First-principles data

formula & space group & system & theory & remark & result \\
\hline
Y(CN$_{2}$)F & P2$_{1}$/m & at 300 kelvin & r2SCAN & - & lattice thermal conductivity 6.3 W/(m K); isotopically pure lattice thermal conductivity 6.3 W/(m K); lattice thermal conductivity in 100 nm grains 4.6 W/(m K); lattice thermal diffusivity 2.6 mm²/s; isochoric heat capacity 2.40 MJ/(m³ K); heat capacity weighted anharmonic linewidth percent of frequency 1.9 \\
Zn$_{3}$Ti$_{2}$O$_{7}$ & Cmc2$_{1}$ & at 300 kelvin & r2SCAN & - & lattice thermal conductivity (a) 2.7 W/(m K); lattice thermal conductivity (b) 3.0 W/(m K); lattice thermal conductivity (c) 3.0 W/(m K) \\
Li$_{2}$PdF$_{6}$ & P4$_{2}$/mnm & at 300 kelvin & r2SCAN & - & lattice thermal conductivity (a) 3.3 W/(m K); lattice thermal conductivity (b) 3.3 W/(m K); lattice thermal conductivity (c) 3.1 W/(m K) \\
double perovskite NiMnSc$_{2}$O$_{6}$ & - & at 300 kelvin & r²SCAN+U & - & lattice thermal conductivity (a) 5.0 W/(m K); lattice thermal conductivity (b) 5.3 W/(m K); lattice thermal conductivity (c) 4.6 W/(m K) \\
BaSn(BO3)2 & R-3 & at 600 K & r2SCAN & - & lattice thermal conductivity (a) 2.6 W/(m K); lattice thermal conductivity (b) 2.6 W/(m K); lattice thermal conductivity (c) 1.2 W/(m K) \\
CrTiMoO$_{6}$ & P4$_{2}$nm & at 300 kelvin & r²SCAN+U & - & lattice thermal conductivity (a) 6.4 W/(m K); lattice thermal conductivity (b) 6.4 W/(m K); lattice thermal conductivity (c) 6.3 W/(m K) \\
MnGa$_{2}$TeSe$_{3}$ & P1 & at 600 kelvin & r²SCAN+rVV10 & - & lattice thermal conductivity 2.5 W/(m K); isotopically pure lattice thermal conductivity 2.5 W/(m K); lattice thermal conductivity in 100 nm grains 1.7 W/(m K); lattice thermal diffusivity 1.6 mm²/s; isochoric heat capacity 1.56 MJ/(m³ K); heat capacity weighted anharmonic linewidth percent of frequency 2.3 \\
CoSc$_{2}$O$_{4}$ & Fd-3m & at 300 kelvin & r²SCAN+U & - & lattice thermal conductivity 19 W/(m K); isotopically pure lattice thermal conductivity 19 W/(m K); lattice thermal conductivity in 100 nm grains 9.0 W/(m K); lattice thermal diffusivity 7.0 mm²/s; isochoric heat capacity 2.68 MJ/(m³ K); heat capacity weighted anharmonic linewidth percent of frequency 1.5 \\
Tm(SeO$_{3}$)F & P2$_{1}$/c & at 300 kelvin & r2SCAN & - & lattice thermal conductivity 2.8 W/(m K); isotopically pure lattice thermal conductivity 2.8 W/(m K); lattice thermal conductivity in 100 nm grains 2.1 W/(m K); lattice thermal diffusivity 1.1 mm²/s; isochoric heat capacity 2.51 MJ/(m³ K); heat capacity weighted anharmonic linewidth percent of frequency 2.3 \\
Ba5SrS6 & C2/m & at 600 K & r²SCAN+rVV10 & - & lattice thermal conductivity (a) 2.4 W/(m K); lattice thermal conductivity (b) 2.3 W/(m K); lattice thermal conductivity (c) 2.4 W/(m K) \\
Dy$_{2}$Cu(SO$_{4}$)$_{2}$(TeO$_{3}$)$_{2}$ & P-1 & at 300 kelvin & r2SCAN & - & lattice thermal conductivity 2.3 W/(m K); isotopically pure lattice thermal conductivity 2.3 W/(m K); lattice thermal conductivity in 100 nm grains 1.8 W/(m K); lattice thermal diffusivity 1.0 mm²/s; isochoric heat capacity 2.21 MJ/(m³ K); heat capacity weighted anharmonic linewidth percent of frequency 2.4 \\
LaOBr & P4/nmm & at 600 kelvin & r2SCAN & - & lattice thermal conductivity (a) 3.2 W/(m K); lattice thermal conductivity (b) 3.2 W/(m K); lattice thermal conductivity (c) 0.93 W/(m K) \\
LaHfSbO$_{6}$ & P-31c & at 300 kelvin & r2SCAN & - & lattice thermal conductivity 5.7 W/(m K); isotopically pure lattice thermal conductivity 5.7 W/(m K); lattice thermal conductivity in 100 nm grains 3.9 W/(m K); lattice thermal diffusivity 2.6 mm²/s; isochoric heat capacity 2.22 MJ/(m³ K); heat capacity weighted anharmonic linewidth percent of frequency 1.4 \\
NiP$_{2}$O$_{7}$ & P2$_{1}$ & at 300 kelvin & r²SCAN+U & - & lattice thermal conductivity (a) 6.6 W/(m K); lattice thermal conductivity (b) 3.9 W/(m K); lattice thermal conductivity (c) 4.2 W/(m K) \\
BaCu(CO3)F2 & Pbcm & at 300 K & r2SCAN & - & lattice thermal conductivity 1.6 W/(m K); isotopically pure lattice thermal conductivity 1.6 W/(m K); lattice thermal conductivity in 100 nm grains 1.3 W/(m K); lattice thermal diffusivity 0.65 mm²/s; isochoric heat capacity 2.43 MJ/(m³ K); heat capacity weighted anharmonic linewidth percent of frequency 4.2 \\
ZnSeO4 & Cmcm & at 300 K & r2SCAN & - & lattice thermal conductivity (a) 4.1 W/(m K); lattice thermal conductivity (b) 3.0 W/(m K); lattice thermal conductivity (c) 2.7 W/(m K) \\
Sr$_{3}$EuCl$_{8}$ & I4/mmm & at 300 kelvin & r²SCAN+rVV10 & - & lattice thermal conductivity (a) 2.5 W/(m K); lattice thermal conductivity (b) 2.5 W/(m K); lattice thermal conductivity (c) 2.4 W/(m K) \\
ZnCrO4 & Cmcm & at 300 K & r2SCAN & - & lattice thermal conductivity 4.5 W/(m K); isotopically pure lattice thermal conductivity 4.6 W/(m K); lattice thermal conductivity in 100 nm grains 3.5 W/(m K); lattice thermal diffusivity 1.8 mm²/s; isochoric heat capacity 2.54 MJ/(m³ K); heat capacity weighted anharmonic linewidth percent of frequency 3.1 \\
BaCuSi$_{2}$P$_{3}$ & P2$_{1}$/m & at 300 kelvin & r2SCAN & - & lattice thermal conductivity (a) 1.8 W/(m K); lattice thermal conductivity (b) 2.1 W/(m K); lattice thermal conductivity (c) 1.3 W/(m K) \\
Ba$_{2}$ZnS$_{3}$ & Pnma & at 300 kelvin & r²SCAN+rVV10 & - & lattice thermal conductivity 2.0 W/(m K); isotopically pure lattice thermal conductivity 2.0 W/(m K); lattice thermal conductivity in 100 nm grains 1.4 W/(m K); lattice thermal diffusivity 1.4 mm²/s; isochoric heat capacity 1.48 MJ/(m³ K); heat capacity weighted anharmonic linewidth percent of frequency 2.1 \\
NiCoFeO$_{4}$ & Imma & at 600 kelvin & r²SCAN+U & - & lattice thermal conductivity 17 W/(m K); isotopically pure lattice thermal conductivity 17 W/(m K); lattice thermal conductivity in 100 nm grains 9.9 W/(m K); lattice thermal diffusivity 4.3 mm²/s; isochoric heat capacity 3.87 MJ/(m³ K); heat capacity weighted anharmonic linewidth percent of frequency 1.4 \\
La2SiO4(CO3) & P-1 & at 300 K & r2SCAN & - & lattice thermal conductivity (a) 2.5 W/(m K); lattice thermal conductivity (b) 2.3 W/(m K); lattice thermal conductivity (c) 2.1 W/(m K) \\
CdGaSbSe & R3m & at 300 kelvin & r²SCAN+rVV10 & - & lattice thermal conductivity 8.7 W/(m K); isotopically pure lattice thermal conductivity 8.9 W/(m K); lattice thermal conductivity in 100 nm grains 4.3 W/(m K); lattice thermal diffusivity 6.2 mm²/s; isochoric heat capacity 1.40 MJ/(m³ K); heat capacity weighted anharmonic linewidth percent of frequency 1.4 \\
MnUO4 & Imma & at 300 K & r²SCAN+U & - & lattice thermal conductivity 6.7 W/(m K); isotopically pure lattice thermal conductivity 6.7 W/(m K); lattice thermal conductivity in 100 nm grains 5.2 W/(m K); lattice thermal diffusivity 2.6 mm²/s; isochoric heat capacity 2.59 MJ/(m³ K); heat capacity weighted anharmonic linewidth percent of frequency 2.8 \\
IrSbP & P2$_{1}$/c & at 300 kelvin & r2SCAN & - & lattice thermal conductivity 34 W/(m K); isotopically pure lattice thermal conductivity 35 W/(m K); lattice thermal conductivity in 100 nm grains 13 W/(m K); lattice thermal diffusivity 17 mm²/s; isochoric heat capacity 1.99 MJ/(m³ K); heat capacity weighted anharmonic linewidth percent of frequency 0.35 \\
SrMg3Si2 & C2/m & at 600 K & r2SCAN & metallic, and in good metals electrons carry most of the heat; the lattice part leaves out scattering by electrons, so may be too high & lattice thermal conductivity (a) 1.2 W/(m K); lattice thermal conductivity (b) 1.4 W/(m K); lattice thermal conductivity (c) 1.1 W/(m K) \\
AgGeTeO6 & C2/c & at 300 K & r2SCAN & - & lattice thermal conductivity (a) 12 W/(m K); lattice thermal conductivity (b) 13 W/(m K); lattice thermal conductivity (c) 4.5 W/(m K) \\
FeIn$_{2}$TeO$_{8}$ & Cmmm & at 600 kelvin & r²SCAN+U & - & lattice thermal conductivity 5.4 W/(m K); isotopically pure lattice thermal conductivity 5.4 W/(m K); lattice thermal conductivity in 100 nm grains 4.5 W/(m K); lattice thermal diffusivity 1.6 mm²/s; isochoric heat capacity 3.25 MJ/(m³ K); heat capacity weighted anharmonic linewidth percent of frequency 4.6 \\
Ba3Te4O11 & P-1 & at 300 K & r2SCAN & - & lattice thermal conductivity (a) 0.85 W/(m K); lattice thermal conductivity (b) 0.68 W/(m K); lattice thermal conductivity (c) 0.72 W/(m K) \\
beta-ReCl4 & P2/c & at 300 K & r²SCAN+rVV10 & - & lattice thermal conductivity (a) 2.0 W/(m K); lattice thermal conductivity (b) 0.48 W/(m K); lattice thermal conductivity (c) 0.60 W/(m K) \\
BiCoO(AsO$_{4}$) & P-1 & at 600 kelvin & r²SCAN+U & - & lattice thermal conductivity 1.8 W/(m K); isotopically pure lattice thermal conductivity 1.8 W/(m K); lattice thermal conductivity in 100 nm grains 1.5 W/(m K); lattice thermal diffusivity 0.63 mm²/s; isochoric heat capacity 2.86 MJ/(m³ K); heat capacity weighted anharmonic linewidth percent of frequency 5.9 \\
SrCaP2 & P-62m & at 300 K & r²SCAN+rVV10 & - & lattice thermal conductivity (a) 5.5 W/(m K); lattice thermal conductivity (b) 5.5 W/(m K); lattice thermal conductivity (c) 6.0 W/(m K) \\